Simulation summary

crystal, system, theory, shortest adsorbate-surface Cl(ads)···Ru(surf) contact (non-bonded) [Å], largest Mo-Cl bond length change upon adsorption [Å], largest Mo-O bond length change upon adsorption [Å]
MoOCl4 on Ru(0001) with every fcc hollow filled by H, 0.99 intact molecules per nm², r2SCAN+rVV10, 3.48, 0.049, -0.005